First-principles data

DFT (LDA) gives Ge2Sb2Se5 (P-3m1, No. 164) (remark: doubtful: it includes the strain energy of another functional's geometry) an enthalpy of formation of -0.24 eV atom⁻¹.
SevenNet-0 (machine-learned potential) gives MgCr5Te3Se5 (Cm) an enthalpy of formation of -0.51 eV atom⁻¹.
vdW-DF-C09 gives SrRuZnP (P4/nmm, No. 129) (remark: doubtful: it includes the strain energy of another functional's geometry) an enthalpy of formation of -0.56 eV atom⁻¹.
PET-MAD-S 1.6 (machine-learned potential) predicts that Ba2LaRh (P4/nmm, No. 129) has an enthalpy of formation of -0.35 eV atom⁻¹.
optPBE-vdW predicts that MgYPd4Sn2 (R-3m, No. 166) (remark: doubtful: it includes the strain energy of another functional's geometry) has an enthalpy of formation of -0.73 eV atom⁻¹.
DFT-r2SCAN predicts that AuAgCuIn (P3m1, No. 156) has an enthalpy of formation of 0.06 eV atom⁻¹.
MACE-MPA-0 (machine-learned potential) gives MoSiGe (P3212, No. 153) an enthalpy of formation of -0.27 eV atom⁻¹.
DFT-PBEsol predicts that IrRhZnIn (P-43m) has an enthalpy of formation of -0.26 eV atom⁻¹.
DFT-r2SCAN gives LaScPd5PtSi (Cm, No. 8) an enthalpy of formation of -0.90 eV atom⁻¹.
DFT-r2SCAN predicts that Zr3Ni4Si2Ge2 (Cm, No. 8) has an enthalpy of formation of -0.84 eV atom⁻¹.
optB86b-vdW gives Nb4Rh4As3P (Pm) (remark: doubtful: it includes the strain energy of another functional's geometry) an enthalpy of formation of -0.65 eV atom⁻¹.
rev-vdW-DF2 gives Hf4ZrTiS2Se10 (P1, No. 1) an enthalpy of formation of -1.37 eV atom⁻¹.
r2SCAN+D3(BJ) predicts that a freestanding sheet of TaSe2 (Cmce, No. 64) (1 layer) has an enthalpy of formation of -0.83 eV atom⁻¹.
PET-MAD-S 1.6 (machine-learned potential) predicts that SrPdAuAs2 (P4/nmm, No. 129) has an enthalpy of formation of -0.71 eV atom⁻¹.
DFT-PBEsol predicts that Co5NiGa6 (Cmmm, No. 65) has an enthalpy of formation of -0.34 eV atom⁻¹.
DFT-HSE06 predicts that Sr6Pt2Au (P-31m, No. 162) (remark: doubtful: it includes the strain energy of another functional's geometry) has an enthalpy of formation of -0.63 eV atom⁻¹.
DFT-r2SCAN predicts that YCu4Ga6 (P-6m2, No. 187) has an enthalpy of formation of -0.24 eV atom⁻¹.
DFT-PBEsol predicts that Be2ZnSe3 (Cc) has an enthalpy of formation of -0.75 eV atom⁻¹.
rVV10 gives Mo3SnS7Te (P3m1, No. 156) an enthalpy of formation of -0.60 eV atom⁻¹.
SOGGA predicts that RhCu2Al3 (P-3m1, No. 164) (remark: doubtful: it includes the strain energy of another functional's geometry) has an enthalpy of formation of -0.52 eV atom⁻¹.
r2SCAN+rVV10 predicts that ZrVTe4 (P2/m, No. 10) (remark: doubtful: it includes the strain energy of another functional's geometry) has an enthalpy of formation of -0.73 eV atom⁻¹.
SG4 gives Sn3Ge3SeS3Te2 (Cm, No. 8) (remark: doubtful: it includes the strain energy of another functional's geometry) an enthalpy of formation of -0.27 eV atom⁻¹.
DFT-PBEsol predicts that Al5Se8 (F-43m, No. 216) has an enthalpy of formation of -0.76 eV atom⁻¹.
mBEEF gives Rb2CaZn2S4 (C2/m, No. 12) (remark: doubtful: it includes the strain energy of another functional's geometry) an enthalpy of formation of -1.41 eV atom⁻¹.
MACE-MPA-0 (machine-learned potential) gives LiBaP (P63/mmc, No. 194) an enthalpy of formation of -0.92 eV atom⁻¹.
r2SCAN+rVV10 predicts that NbVNi6 (P-6m2, No. 187) (remark: doubtful: it includes the strain energy of another functional's geometry) has an enthalpy of formation of -0.20 eV atom⁻¹.
PET-MAD-S 1.6 (machine-learned potential) predicts that SnGe3 (R3m) has an enthalpy of formation of 0.05 eV atom⁻¹.
DFT-r2SCAN gives LaAlTaNbO8 (P2, No. 3) an enthalpy of formation of -3.22 eV atom⁻¹.
DFT-PBEsol gives FePd2Au (P4/mmm, No. 123) an enthalpy of formation of -0.09 eV atom⁻¹.
PET-OMAD-S (machine-learned potential) gives Y5Bi4S (I4/m, No. 87) an enthalpy of formation of -1.16 eV atom⁻¹.
DFT-PBEsol gives Rb2TeBr6 (I4/m, No. 87) an enthalpy of formation of -1.21 eV atom⁻¹.
SG4 predicts that In2AlF6 (C2/m, No. 12) (remark: doubtful: it includes the strain energy of another functional's geometry) has an enthalpy of formation of -2.57 eV atom⁻¹.